DFT results

At the HSE06 ΔSCF level, a Ge atom (bonded to 2 Si at 2.40 to 2.41 Å and 1 Ge at 2.58 Å; 2.1 Å from the defect's centre; 2.2 Å into the Si0.5Ge0.5 from the interface) at a Ge vacancy (charge 0; 0.7 Å into the Si0.5Ge0.5 from the interface) in a stack of pseudomorphic Si0.5Ge0.5 on Si(001) (remark: atoms' shifts narrowly missed their lab check; one small model of the interface; includes a wider rearrangement of the stack; atoms move off their sites) shows a Ge 2p core-level shift relative to the same atom in the defect-free structure of -0.05 eV.